DFT results

| Formula | Symmetry | System | Functional | Remark | Result |
|---|---|---|---|---|---|
| CaRh2GaGe | No. 107 | (100) surface plane, 6.2 Å thick layer | r²SCAN | - | calculated bandgap 0.00 eV |
| Sr2Pd3InGe4 | No. 21 | Sb replacing Ge (Sb_Ge) (site 2 of 3), substitution level 1/12 | r²SCAN+SOC | - | electronic DOS in a window of about ±0.4 eV centered on the Fermi energy 0.400 states/eV per atom |
| Cs2AgAuCl2Br4 | No. 139 | Se replacing Cl (Se_Cl), substitution level 1/8 | r²SCAN | - | length of lattice vector a 7.678 Å; length of lattice vector c 11.33 Å; mean nearest-neighbor distance d_NN of the dopant site 2.421 Å; volume change per atom 0.797 % |
| Ca5Ag | No. 12 | neutral missing Ca atom (v_Ca) (10-fold site), simulation box of 36 atoms | GGA-PBEsol | - | electronic DOS in a window of about ±0.4 eV centered on the Fermi energy 1.099 states/eV per atom |
| copper(III) oxide | No. 43 | (010) surface plane, 11.9 Å thick layer | HSE | - | CBM depth below vacuum 6.45 eV |
| Sr2Au3Bi | No. 69 | neutral missing Au atom (v_Au) (site 1 of 2), 36-atom cell, chemical potentials of the pure elements | r²SCAN | - | E_f 0.99 eV |
| Ag5Al | No. 189 | (10-10) surface plane, 17.1 Å thick layer | HSEsol | - | calculated bandgap 0.00 eV |
| La2AsSe | No. 59 | neutral missing Se atom (v_Se), simulation box of 32 atoms | r²SCAN | - | average nearest-neighbor outward relaxation at the defect site 0.025 Å; max. displacement of host atoms 0.027 Å |
| PtPdSn4 | No. 123 | - | rev-vdW-DF2 | - | electronic DOS in a window of about ±0.4 eV centered on the Fermi energy 0.388 states/eV per atom |
| Sc4Ru7Ge6 | No. 229 | Ir replacing Ru (Ir_Ru) (6-fold site), substitution level 1/14 | LDA | - | energy of substitution -0.65 eV |
| Ag4Au4Ga2Sb | No. 12 | - | HSE | - | calculated bandgap 0.00 eV |
| TaMoC2 | P3 | Nb substituting for Ta (site 1 of 3), 1 in 9 | HSE | - | electronic DOS in a window of about ±0.4 eV centered on the Fermi energy 0.230 states/eV per atom |
| In6HgTe4 | No. 2 | (110) surface plane, 8.1 Å thick layer | MS-PBEl | - | CBM depth below vacuum 3.90 eV |
| CsKAgSb | No. 40 | - | HSE | - | calculated bandgap 1.77 eV |
| Sc4Ga2CN | No. 164 | neutral interstitial H atom (H_i), 32-atom cell, chemical potentials of the pure elements | r²SCAN | - | E_f -0.61 eV |
| Hf6CN5 | No. 65 | (010) surface plane, 6.8 Å thick layer | HSE | doubtful | work function φ 1.97 eV |
| Ni2AuSe3 | No. 164 | Pd replacing Ni (Pd_Ni) (6-fold site), substitution level 1/12 | HSE | - | electronic DOS in a window of about ±0.4 eV centered on the Fermi energy 0.168 states/eV per atom |
| NbSiSb | No. 129 | - | LDA | - | electronic DOS in a window of about ±0.2 eV centered on the Fermi energy 0.188 states/eV per atom |
| Zr3Cr2N5 | No. 12 | (100) surface plane, 13.1 Å thick layer | r²SCAN | - | work function φ 4.25 eV |
| Ta2CoSi2 | No. 12 | - | HSE | doubtful: it includes the strain energy of another functional's geometry | ΔE_f -0.58 eV/atom |
| hafnium lead carbide MAX phase | - | N replacing C (N_C), substitution level 1/8 | TM | doubtful: it includes the strain energy of another functional's geometry | energy of substitution -1.09 eV |
| WRu2Al | No. 225 | - | vdW-DF-cx | - | electronic DOS in a window of about ±0.2 eV centered on the Fermi energy 1.189 states/eV per atom; average Fermi velocity 2.363 10⁵ m/s |
| Zr4NiGa | No. 97 | (100) surface plane, 6.7 Å thick layer | LDA | - | work function φ 3.46 eV |
| Ti4Mn2Rh4Au2Al3Ga | No. 42 | - | PET-OMat-S (machine-learned potential) | - | ΔE_f -0.68 eV/atom |
| CoNi2CuPt | C2 | - | PET-OMat-S (machine-learned potential) | - | ΔE_f -0.03 eV/atom |
| LiTaCoGa | No. 216 | - | MS-PBEl | - | calculated max. energy gap near E_F 1.096 eV; calculated energy gap between occupied and unoccupied states 1.096 eV |
| V3Ni4Si4 | Immm | - | LDA | - | electronic DOS in a window of about ±0.4 eV centered on the Fermi energy 0.863 states/eV per atom |
| PdZn3 | No. 139 | - | r²SCAN | - | electronic DOS in a window of about ±0.2 eV centered on the Fermi energy 0.297 states/eV per atom |
| RuCoNi6Si8 | No. 6 | Ge replacing Si (Ge_Si) (site 7 of 8), substitution level 1/16 | HSE12s | - | electronic DOS in a window of about ±0.4 eV centered on the Fermi energy 0.170 states/eV per atom |
| Fe4PtNi | No. 10 | - | r²SCAN | - | calculated bandgap 0.00 eV |
| Sr2Au3CuGa4 | No. 21 | Sn replacing Ga (Sn_Ga) (site 1 of 3), substitution level 1/12 | N12 | doubtful: it includes the strain energy of another functional's geometry | energy of substitution 0.01 eV |
| Mg5PdZn2 | No. 69 | - | r²SCAN | - | electronic DOS in a window of about ±0.4 eV centered on the Fermi energy 0.292 states/eV per atom |